First-principles data

According to r2SCAN ΔSCF, F on O's site next to a vacancy of Sn in α-SnO in P4/nmm (charge -1, atom: O with 3 Sn at 2.10 to 2.12 Å, 2.4 Å from the defect) (remark: such values missed their lab check) has a ΔEB(O 1s) relative to the perfect crystal of -0.63 eV, an initial-state contribution to the O 1s core-level shift relative to the perfect crystal of -0.80 eV and a ΔEB(O 1s) due to final-state effects (vs. the pristine host) of 0.17 eV.
At the HSE06 ΔSCF on r2SCAN geometries level, a vacancy of O next to interstitial H in ZrSiO4 in I41/amd (charge -1, atom: O with 1 Si at 1.62 Å and 2 Zr at 2.25 to 2.34 Å, 4.1 Å from the defect) (remark: such values missed their lab check) shows a ΔEB(O 1s) relative to the perfect crystal of -0.75 eV.
According to HSE06 ΔSCF, an O atom (bonded to 3 Al at 1.73 to 1.87 Å; 2.7 Å from the defect's centre; 5.7 Å into the amorphous Al2O3 from the interface) at an O vacancy (charge 0; 4.2 Å into the amorphous Al2O3 from the interface) in a stack of a-ZrO₂/a-Al₂O₃ stack (remark: atoms' shifts narrowly missed their lab check; one small model of the interface; includes this model's interface dipole) has an O 1s binding energy shift relative to the average inside the defect-free amorphous ZrO₂ of 0.64 eV.
At the HSE06 ΔSCF on r2SCAN geometries level, a Zr-for-Si substitution next to a N-for-O substitution in α-quartz silicon dioxide in P3₂21 (charge +1, atom: O with 1 N at 1.47 Å, 1 Si at 1.67 Å and 1 Zr at 2.66 Å, 1.4 Å from the defect) (remark: such values missed their lab check) shows a ΔEB(O 1s) relative to the perfect crystal of 1.17 eV.
According to r2SCAN ΔSCF on HSE06 geometries, an O atom (bonded to 1 Hf at 2.07 Å and 3 In at 2.15 to 2.41 Å; bonded to the added Hf; 2.4 Å into the bixbyite In2O3 from the interface) at Hf on In's site with added H (charge +2; 3.6 Å into the bixbyite In2O3 from the interface) in a stack of amorphous Al2O3 on bixbyite In2O3(001) (remark: atoms' shifts narrowly missed their lab check; one small model of the interface) has a core-level O 1s binding-energy shift (relative to the mean line inside the bixbyite In2O3 without the defect) of 0.94 eV.
According to HSE06 ΔSCF on r2SCAN geometries, the O atom (of those within 4 Å) whose 1s level changes most at an O vacancy holding two H (charge 0) in amorphous InGaZnO4 (cooled at 3 K/ps) (remark: not checked against measurements; a learned potential made the glass; some sites include a lasting rearrangement of the glass) has an O 1s BE shift vs. the defect-free film's O mean (average of 8 sites) of -0.16 eV, an O 1s core-level binding energy shift relative to the O average in the defect-free film (minimum over 8 sites) of -0.69 eV, a highest O 1s core-level shift among 8 sites, relative to the mean O 1s binding energy of the defect-free film of 0.26 eV and a 1σ spread of the O 1s core-level binding-energy shift over 8 sites of 0.37 eV.
According to PBEsol ΔSCF on HSE06 geometries, an O atom (bonded to 3 Al at 1.80 to 2.09 Å; 3.9 Å from the defect's centre; 2.7 Å into the amorphous Al2O3 from the interface) at interstitial H (charge +1; 0.1 Å into the amorphous Al2O3 from the interface) in a stack of a-Al₂O₃/a-SiO₂ stack (remark: atoms' shifts narrowly missed their lab check; one small model of the interface; includes a wider rearrangement of the stack) has an O 1s core-level shift (CLS) referenced to the same atom in the defect-free cell of 1.29 eV, a contribution of initial-state effects to the oxygen 1s XPS shift compared with the same atom without the defect of 1.35 eV and a final-state relaxation contribution to the O 1s BE shift vs. the same atom with no defect of -0.06 eV.
At the r2SCAN ΔSCF level, a Ti-for-Hf substitution next to a La-for-Hf substitution in ordered Hf₀.₅Zr₀.₅O₂ in Pc (polar orthorhombic phase, Hf and Zr in alternate (001) planes, charge -1, atom: O with 1 Hf at 2.05 Å, 2 Zr at 2.08 to 2.15 Å and 1 Ti at 2.58 Å, 2.6 Å from the defect) (remark: such values missed their lab check) shows an O 1s core-level shift relative to the same site in the perfect crystal of -0.58 eV, an O 1s BE shift referenced to the mean over O sites in the pristine host of -0.36 eV, an initial-state O 1s binding-energy shift with respect to the corresponding site in the pristine crystal of -0.52 eV and a core-hole screening component of the oxygen 1s XPS chemical shift vs. the same crystallographic site in the defect-free crystal of -0.06 eV.
At the LAK ΔSCF on r2SCAN geometries level, an O atom (of a hydroxyl; neighbours In at 2.14 Å (which has 5 O), In at 2.30 Å (5 O), In at 2.34 Å (5 O); H at 0.991 Å; 0.99 Å from the defect) at an O vacancy holding two H (charge +2; as one H on metal and a hydroxyl; the missing O was bonded to 4 In; nearest metals In at 2.1 Å, In at 2.3 Å, In at 2.5 Å, In at 2.6 Å and Ga at 3.3 Å) in a-In–Ga–Zn–O with cation ratio In:Ga:Zn = 4:1:1 (remark: a learned potential made the glass; without the cell's charged background, about 0.2 eV higher per unit of positive charge) shows an O 1s core-level binding energy shift relative to the O average in the defect-free film of 1.89 eV.
At the r2SCAN ΔSCF level, a H interstitial defect next to a Zr-for-Ga substitution in beta-gallia in C2/m (charge 0, on the Ga site with 6 O at 1.94 to 2.07 Å, atom: O with 3 Ga at 1.87 to 1.88 Å, 2.3 Å from the defect) (remark: such values missed their lab check) shows an O 1s core-level shift relative to the same site in the perfect crystal of -0.44 eV, an O 1s BE shift referenced to the mean over O sites in the pristine host of -0.32 eV, an initial-state O 1s binding-energy shift with respect to the corresponding site in the pristine crystal of -0.28 eV and a core-hole screening component of the oxygen 1s XPS chemical shift vs. the same crystallographic site in the defect-free crystal of -0.16 eV.
According to r2SCAN ΔSCF, an O atom (of a hydroxyl; neighbours In at 2.12 Å (which has 4 O), In at 2.32 Å (5 O), In at 2.60 Å (6 O); H at 0.973 Å; 0.97 Å from the defect) at interstitial H (charge +1; as a hydroxyl; nearest metals In at 2.5 Å, In at 2.7 Å, In at 2.8 Å, Zn at 2.9 Å and Zn at 3.1 Å) in a-In–Ga–Zn–O with cation ratio In:Ga:Zn = 2:1:3 (remark: a learned potential made the glass; without the cell's charged background, about 0.2 eV higher per unit of positive charge) has an O 1s core-level binding energy shift relative to the O average in the defect-free film of 1.90 eV.
At the r2SCAN ΔSCF level, an O atom (neighbours Zn at 1.95 Å (which has 4 O), In at 2.07 Å (5 O), In at 2.14 Å (6 O), In at 2.25 Å (5 O); 2.55 Å from the defect) at an O vacancy (charge 0; the missing O was bonded to 3 In and 1 Zn; nearest metals Zn at 1.6 Å, In at 2.0 Å, In at 2.0 Å, In at 2.9 Å and In at 3.1 Å) in amorphous indium zinc oxide with an atomic In:Zn ratio of 1:1 (remark: not checked against measurements; a learned potential made the glass) shows an O 1s core-level binding energy shift relative to the O average in the defect-free film of 0.12 eV.
According to HSE06 ΔSCF, an O atom (bonded to 2 Si at 1.64 to 1.66 Å with an angle of 135°; 2.6 Å from the defect's centre; 1.7 Å into the amorphous SiO2 from the interface at the C face (000-1) of 4H-SiC) at an O vacancy (charge 0; 1.7 Å into the amorphous SiO2 from the interface at the C face (000-1) of 4H-SiC) in a stack of model 3 of SiO₂ on polar 4H-SiC surfaces (remark: atoms' shifts narrowly missed their lab check; one small model of the interface) has an O 1s binding energy shift relative to the average inside the defect-free amorphous SiO₂ of -0.76 eV.
According to PBEsol ΔSCF on HSE06 geometries, an O atom (bonded to 2 Si at 1.62 to 1.63 Å with an angle of 151°; 2.3 Å from the defect's centre; 0.3 Å into the amorphous Si4O5N2 from the interface) at interstitial H (charge +1; 1.3 Å into the Si from the interface) in a stack of Si(001)–Si₄O₅N₂ interface (remark: atoms' shifts narrowly missed their lab check; one small model of the interface) has an O 1s core-level shift (CLS) referenced to the same atom in the defect-free cell of 0.61 eV, a contribution of initial-state effects to the oxygen 1s XPS shift compared with the same atom without the defect of 0.69 eV and a final-state relaxation contribution to the O 1s BE shift vs. the same atom with no defect of -0.08 eV.
At the PBEsol ΔSCF on r2SCAN+rVV10 geometries level, an O atom (in C2H5O; bonded to C, and to C of the surface) of reacted EtOH (split into C2H5O (on C) and H (on C)) on bare diamond(100), with symmetric dimers (2×1) (coverage 0.99 per nm²) (remark: not checked against measurements; other products may be lower) shows an O 1s XPS binding-energy shift relative to O bonded to H and C in gaseous ethanol of -0.84 eV.
At the PBEsol ΔSCF on HSE06 geometries level, an O atom (bonded to 1 H at 1.00 Å, 1 Al at 1.74 Å and 1 In at 2.13 Å; bonded to the added H; 2.1 Å into the amorphous InGa3Zn2O8 from the interface) at N on O's site with added H (charge +6; 1.6 Å into the amorphous InGa3Zn2O8 from the interface) in a stack of amorphous Al2O3 on amorphous InGa3Zn2O8 (remark: atoms' shifts narrowly missed their lab check; one small model of the interface; includes a wider rearrangement of the stack; an unsure alignment) shows an O 1s binding energy shift relative to the average inside the defect-free amorphous InGa₃Zn₂O₈ of 1.62 eV, a ΔE_init(O 1s) relative to the mean binding energy inside defect-free a-InGa₃Zn₂O₈ of 0.74 eV and a core-hole relaxation contribution to the O 1s chemical shift vs. the defect-free a-InGa₃Zn₂O₈ interior average of 0.88 eV.
According to PBEsol ΔSCF on r2SCAN geometries, an O-for-N substitution next to a Be-for-Al substitution in 2H-aluminium nitride (charge 0, atom: O with 3 Al at 1.84 to 1.86 Å, part of the defect) (remark: such values missed their lab check) has an O 1s core-level binding energy shift relative to substitutional O on the N site in charge state +1 of -1.40 eV.
According to PBEsol ΔSCF on r2SCAN+rVV10 geometries, an O atom (in ClMoO2; bonded to Mo, and to Ti of the surface) of the adsorbed product of the step O-H* + MoO2Cl2 → O-MoO2Cl* + HCl on hydroxylated (001) surface of anatase TiO₂ with 4.7 terminal OH groups per nm² (adsorbate coverage of 0.78 per nm²) (remark: its lab check passed, but had no case like this; the real surface's full reconstruction is left out; the product may have lower forms) has an O 1s chemical shift referenced to the substrate's own O 1s line of 0.77 eV.
According to HSE06 ΔSCF, an O atom (bonded to 1 O at 1.44 Å, 1 In at 2.13 Å and 1 Hf at 2.34 Å; bonded to the added In; 1.3 Å into the amorphous HfO2 from the interface) at In on Hf's site (charge +1; 0.6 Å into the amorphous HfO2 from the interface) in a stack of a-HfO₂/a-InGaZn₄O₇ stack (remark: atoms' shifts narrowly missed their lab check; one small model of the interface; includes a wider rearrangement of the stack) has an O 1s binding energy shift relative to the average inside the defect-free amorphous HfO₂ of 2.48 eV.
At the HSE06 ΔSCF level, an O atom (bonded to 1 Al at 1.90 Å and 2 Hf at 2.15 to 2.19 Å; bonded to the added Al; 1.8 Å into the monoclinic HfO2 from the interface) at an O vacancy with 2 Al in place of 2 Hf beside it (charge -2; 1.3 Å into the monoclinic HfO2 from the interface) in a stack of monoclinic HfO2(001) on amorphous SiO2 (remark: atoms' shifts narrowly missed their lab check; one small model of the interface; includes a wider rearrangement of the stack) shows an O 1s core-level shift (CLS) referenced to the same atom in the defect-free cell of -0.56 eV.
According to r2SCAN ΔSCF, a hydroxyl's O at interstitial H (charge +1) in a-In–Ga–Zn–O with cation ratio In:Ga:Zn = 2:1:2 (remark: a learned potential made the glass; without the cell's charged background, about 0.2 eV higher per unit of positive charge; some sites aren't minima in HSE06; some sites include a lasting rearrangement of the glass) has an O 1s BE shift vs. the defect-free film's O mean (average of 28 sites) of 1.43 eV, an O 1s core-level binding energy shift relative to the O average in the defect-free film (minimum over 28 sites) of 0.78 eV, a highest O 1s core-level shift among 28 sites, relative to the mean O 1s binding energy of the defect-free film of 2.43 eV, an average O 1s chemical shift for oxygen bonded to 2 In (4 sites, relative to the mean oxygen binding energy in the defect-free film) of 1.10 eV, an O 1s core-level binding energy shift relative to the O average in the defect-free film, averaged over the 3 sites bonded to 2 In and 1 Ga of 1.30 eV and an O 1s core-level binding energy shift relative to the O average in the defect-free film, averaged over the 6 sites bonded to 2 In and 1 Zn of 1.29 eV.
According to HSE06 ΔSCF on r2SCAN geometries, a La-for-Al substitution next to a Hf-for-Al substitution in α-aluminium oxide in R3̄c (charge +1, atom: O with 3 Al at 1.85 to 2.03 Å and 1 Hf at 2.01 Å, 2.0 Å from the defect) (remark: such values missed their lab check) has a ΔEB(O 1s) relative to the perfect crystal of 0.48 eV.
At the PBEsol ΔSCF on r2SCAN geometries level, an O atom (bonded to 1 C at 1.30 Å, 1 Ti at 2.08 Å and 1 Zr at 2.18 Å; bonded to the added C; 1.7 Å into the monoclinic ZrO2(010) from the electrode's outer plane) at interstitial C (1.3 Å outside the electrode's outer plane) in a stack of stack of ZrO₂ (monoclinic, (010) orientation) between TiN(001) electrodes with its oxygen content raised by 5.5 atoms/nm² (remark: atoms' shifts narrowly missed their lab check; one small model of the interface) shows an O 1s core-level shift (CLS) referenced to the same atom in the defect-free cell of 2.66 eV, a contribution of initial-state effects to the oxygen 1s XPS shift compared with the same atom without the defect of 1.78 eV and a final-state relaxation contribution to the O 1s BE shift vs. the same atom with no defect of 0.88 eV.
According to LAK ΔSCF on r2SCAN geometries, an O atom (neighbours Ga at 1.81 Å (which has 4 O), Ga at 1.90 Å (3 O), Zn at 1.90 Å (4 O); 2.82 Å from the defect) at an O vacancy holding one H (charge -1; as H on metal; the missing O was bonded to 2 Ga and 1 Zn; nearest metals Ga at 1.6 Å, Zn at 1.8 Å, Ga at 3.1 Å, Zn at 3.4 Å and Ga at 3.5 Å) in amorphous gallium zinc oxide with an atomic Ga:Zn ratio of 2:1 (remark: not checked against measurements; a learned potential made the glass; metals trap two of the electrons; without the cell's charged background, about 0.2 eV higher per unit of positive charge) has an O 1s core-level binding energy shift relative to the O average in the defect-free film of -0.67 eV.